DFT results

When the gas-phase reaction TeMe(vinyl) → TeMe + vinyl is calculated with a collision-limit estimate on CCSD(T)//PBE0-D3(BJ) (remark: not checked against measurements; spin-orbit coupling is treated only roughly), the log10 of an upper bound on the high-pressure rate constant in s⁻¹ (200 °C) is -10.2, the log10 of an upper bound on the high-pressure rate constant in s⁻¹ (300 °C) is -5.2 and the log10 of an upper bound on the high-pressure rate constant in s⁻¹ (400 °C) is -1.7.
When an O atom (bonded to 3 Ga; 2.65 Å from the defect) at an O vacancy holding one H (charge -1; as H on metal; the missing O was bonded to 3 Ga; nearest metals Ga at 1.3 Å, Ga at 1.8 Å, Ga at 2.5 Å, Ga at 3.0 Å and Ga at 3.1 Å) in am-Ga₂O₃ is calculated with LAK on r2SCAN geometries (remark: such values missed their lab check; a learned potential made the glass; metals trap two of the electrons, and in HSE06 such forms are almost never as stable as charge +1), the quadrupole coupling C_Q of ¹⁷O is 4.68 MHz.
We ran r²SCAN on N at the coincidence interface of Ru(0001) with N-terminated WC-type TaN(0001) (one solute atom per 1.01 nm², matched at 16:13 surface cells, rotated by 13.9°, TaN strained by 2.2% and 2.2%) (remark: this method missed its lab check; an idealized interface, with no sites tried inside the TaN; the fracture surfaces are metastable) and found that its Rice-Wang change in the work of separation per solute atom (negative if embrittling) (solute on the TaN fracture surface) is 0.01 eV and its change in the work of separation per area (solute on the TaN fracture surface) is 0.00 J/m².
We ran r2SCAN+rVV10 on rutile TiO2 with 1 Bi for Ti and 1 interstitial H in 8 formula units (lowest arrangement found, stress-free, space group P1) (remark: not checked against measurements) and found that its mean bond length of Ti is 1.932 Å, its shortest bond of Ti is 1.830 Å, its effective coordination number of Ti is 5.3, its largest displacement of Ti from its ideal site is 0.34 Å, its mean bond length of Bi is 2.275 Å and its shortest bond of Bi is 2.251 Å.
We ran CCSD(T)//ωB97X-D3(BJ) on the gas-phase ion-pair formation e⁻ + Hacac → CH3C(O)CHC(CH2)OH⁺ (rearranged) + H⁻ + e⁻ (parent molecule: acetylacetone (enol)) (remark: not checked against measurements) and found that its thermochemical threshold energy at 0 K is 11.71 eV.
When a polar o-phase (Pca21) ZrO₂ (011) film with 8 layers of metal ions and vacuum on both sides (polar axis c, with 2 × (OH⁻ added on the positive face and H⁺ added on the negative face) per 38 Å² cell) is calculated with r2SCAN on r2SCAN+rVV10 geometries (remark: not checked against measurements), the energy of the crystal that it was cut from relative to the bulk monoclinic (P21/c) phase is 50.0 meV per cation.
When a (001)-oriented polar orthorhombic Hf₀.₅Zr₀.₅O₂ film (space group Pca2_1) between two short-circuited RhAl(110) electrodes (8 cation planes thick, ordered alloy, CsCl-type RhAl strained to fit the film, abrupt single-domain model, polarization counted from cubic fluorite, polarized from bottom to top, with one O moved from the film's outermost layer into the electrode at the top interface, one per 79 Å², neutral cell) is calculated with PBEsol with a finer k-mesh on r2SCAN+rVV10 geometries (remark: not checked against measurements; an electrode reconstructed; the defect is spread over several sites; an unfinished lab check has two electrodes in the wrong order), the energy to move that O into the electrode is 2.97 eV.
We ran scalar-relativistic MP2 on the isolated neutral K–As diatomic system (lowest electronic state found, relative to the separate atoms) (remark: not checked against measurements) and found that its interaction energy (1.5 Å apart) is 15.16 eV, its interaction energy (1.6 Å apart) is 10.52 eV, its interaction energy (1.8 Å apart) is 5.302 eV, its interaction energy (2 Å apart) is 2.823 eV, its interaction energy (2.2 Å apart) is 1.308 eV and its interaction energy (2.4 Å apart) is 0.184 eV.